DFT results

DFT (r2SCAN) gives LuAu2 (space group I4/mmm, no. 139) an optical absorption per unit volume of a small spherical particle in water between 400 and 700 nm of 18 μm²/μm³ and an optical absorption per unit volume of a small spherical particle in water between 700 and 1350 nm of 7.5 μm²/μm³. DFT (r2SCAN) predicts that Ag2FeGeSe4 (space group Pmn21, no. 31) has a ΔE to next VB (same spin) of 0.00 eV. DFT (r2SCAN) gives Pd5Cu2Zn2 (space group Cm, no. 8) a reflectance at 450 nm of 55 %, a reflectance at 550 nm of 61 %, a reflectance at 633 nm of 64 % and a reflectance at 650 nm of 65 %. DFT (r2SCAN) predicts that La8RhIn2 (space group C2/m, no. 12) has an unscreened intraband plasma energy of 2.32 eV, a smallest principal Drude plasma energy ħω_p of 1.83 eV, a ħω of the lowest plasmon of 11.12 eV, a localised surface plasmon Q factor (−ε_1/ε_2) for 633 nm light of 0.21, an absorptance averaged over the solar spectrum in the opaque limit of 38 % and a daylight transmittance of a 10 nm film of 20 %. DFT (r2SCAN) gives SrMg3Pd2 (space group P6/mmm, no. 191) an absolute value of the nuclear quadrupole coupling constant of magnesium of 10.2 MHz, a highest-frequency Mg NQR line of 3.06 MHz, a Pd-site V_zz of 2.99 ×10²¹ V/m², an EFG asymmetry parameter η at the Pd site of 0.00, an absolute value of the nuclear quadrupole coupling constant of palladium of 47.8 MHz and a highest-frequency Pd NQR line of 14.3 MHz. hybrid DFT (HSE06) gives KCaAsI6 (space group P312) a theoretical band-gap energy of 3.21 eV. r2SCAN+rVV10 predicts that Rb4In2S5 (space group P-1, no. 2) has a slope of E_g versus pressure of 19.4 meV/GPa, a theoretical slope of E_g versus the natural logarithm of volume of -0.41 eV, a theoretical logarithmic volume derivative of the minimum direct bandgap of -0.41 eV and a bulk modulus of 21.1 GPa. DFT (r2SCAN) gives calcium zirconium borate (CaZr(BO3)2) (space group R-3, no. 148) a slope of E_g versus pressure of 17.5 meV/GPa, a theoretical slope of E_g versus the natural logarithm of volume of -2.03 eV, a theoretical logarithmic volume derivative of the minimum direct bandgap of -2.03 eV and a bulk modulus of 116 GPa. DFT (r2SCAN) predicts that scandium monogermanide (ScGe) (space group Immm, no. 71) has an average partial charge on scandium by Bader partitioning of 1.48 e and an average partial charge on germanium by Bader partitioning of -1.48 e. DFT (r2SCAN) predicts that Co2Cu (space group P-3m1, no. 164) has a saturation magnetic polarisation J_s of 1.26 T and a degree of spin polarisation at the Fermi energy of -47 %. DFT (r2SCAN) predicts that BeInF3 (space group Pnma, no. 62) has a Be-site V_zz of -0.39 ×10²¹ V/m², an EFG asymmetry parameter η at the Be site of 0.64, an absolute value of the nuclear quadrupole coupling constant of beryllium of 0.503 MHz, a highest-frequency Be NQR line of 0.268 MHz, an In-site V_zz of 2.88 ×10²¹ V/m² and an EFG asymmetry parameter η at the In site of 0.94. r2SCAN+rVV10 predicts that In2UI4Cl2 (space group C2/m) has an average partial charge on indium by Bader partitioning of 0.71 e, an average partial charge on uranium by Bader partitioning of 2.13 e, an average partial charge on iodine by Bader partitioning of -0.56 e and an average partial charge on chlorine by Bader partitioning of -0.65 e.